First-principles data

Fm-3m PbS(100) on Fm-3m AgBr(100), fit 2 / r²SCAN+rVV10 with HSE06 band edges / VBO (PbS − AgBr): 0.777 eV / CBO (PbS − AgBr): -0.724 eV